[DFT (r2SCAN)] Sr2Cu2O5 (Pbam), r2SCAN structure, axes c < a < b (remark: it has a gap, or nearly one, in some functional, so may be no metal): ballistic conductance per area (across the (111) plane) = 0.174 ×10¹⁵ S/m²
[HSE06-D3(BJ)//r2SCAN+rVV10 with a CCSD(T) cluster correction] Si(100)-(2×1):H with one H per dimer atom, etch step (*Si)SiH3 → *SiH + SiH2(g) (SiH2 leaving; once the site has reacted with 2 H2), 1.18 nm² cell (remark: r2SCAN+rVV10 missed its lab check on desorption; may include the relief of strain in an etched pit): reaction energy (to the separated products) = 2.63 eV
[scalar-relativistic r2SCAN] an isolated pair of neutral Cr and Zr atoms, lowest electronic state found, spin-unrestricted: net number of unpaired spins (1.4 Å apart) = 0.00, net number of unpaired spins (1.5 Å apart) = 2, net number of unpaired spins (1.6 Å apart) = 2
[r2SCAN+rVV10//rev-vdW-DF2] CH4* → CH3* + H* on the Si-terminated tetragonal WSi2(112) surface (remark: not checked against measurements): reaction energy (each species adsorbed separately) = -1.06 eV